DFT results

[GGA-PBEsol] lanthanum ruthenium phosphide LaRu₂P₂ (space group I4/mmm), (101)-oriented surface, 7.5 Å film: D(E) averaged from about 0.2 eV below to about 0.2 eV above EF = 0.788 states/eV per atom
[PBE+SOC] Ag-Pt compound Ag₃Pt (space group Pm-3m) (remark: doubtful): D(E) averaged from about 0.2 eV below to about 0.2 eV above EF = 0.321 states/eV per atom
[GGA-PBE] tantalum ruthenium oxide TaRuO₄ (space group Cmmm), (100)-oriented surface, 9.6 Å film: D(E) averaged from about 0.2 eV below to about 0.2 eV above EF = 0.749 states/eV per atom
[RPBE] Ni-Al compound Ni₃Al₄ (space group C2/m), (001)-oriented surface, 6.2 Å film: D(E) averaged from about 0.2 eV below to about 0.2 eV above EF = 0.642 states/eV per atom
[WC] lithium-intercalated graphite (LiC₆): D(E) averaged from about 0.2 eV below to about 0.2 eV above EF = 0.158 states/eV per atom
[optB88-vdW] barium iridium oxide Ba₂IrO₄ (space group I4/mmm): D(E) averaged from about 0.2 eV below to about 0.2 eV above EF = 0.470 states/eV per atom
[LDA (VWN)] Lu-Ga compound LuGa₃, thin (111)-oriented layer, about 10 Å thick, with Tl for the outermost Ga: D(E) averaged from about 0.2 eV below to about 0.2 eV above EF = 0.468 states/eV per atom
[rev-vdW-DF2] molybdenum vanadium telluride MoVTe₄ (space group Pmma), freestanding sheet, 2 layers: D(E) averaged from about 0.2 eV below to about 0.2 eV above EF = 0.665 states/eV per atom
[GGA-PBEsol] Cu-Sn compound Cu₃Sn (space group P6₃/mmc), (0001)-oriented surface, 4.2 Å film: D(E) averaged from about 0.2 eV below to about 0.2 eV above EF = 0.481 states/eV per atom
[GGA-PBE] zinc cadmium oxide ZnCdO₂, thin (110)-oriented layer, about 9 Å thick ({100} on the underlying cubic axes) (remark: doubtful): D(E) averaged from about 0.2 eV below to about 0.2 eV above EF = 0.045 states/eV per atom
[GGA-PBEsol] Ti-Al compound TiAl₂, thin (010)-oriented layer, about 12 Å thick, with Ru for the outermost Al: D(E) averaged from about 0.2 eV below to about 0.2 eV above EF = 0.794 states/eV per atom
[PW91] molybdenum boride MoB₄ (space group Immm): D(E) averaged from about 0.2 eV below to about 0.2 eV above EF = 0.084 states/eV per atom
[GGA-PBEsol] Sr-Ga compound SrGa₄ (space group I4/mmm): D(E) averaged from about 0.2 eV below to about 0.2 eV above EF = 0.212 states/eV per atom
[GGA-PBE] titanium iridium silicide TiIrSi₂ (space group P2₁/m), (010)-oriented surface, 4.0 Å film: D(E) averaged from about 0.2 eV below to about 0.2 eV above EF = 0.539 states/eV per atom
[GGA-PBE] platinum boride Pt₂B (space group P6₃/mmc): D(E) averaged from about 0.2 eV below to about 0.2 eV above EF = 0.576 states/eV per atom
[GGA-PBE] ε-Ti₂N (space group P4₂/mnm): D(E) averaged from about 0.2 eV below to about 0.2 eV above EF = 0.500 states/eV per atom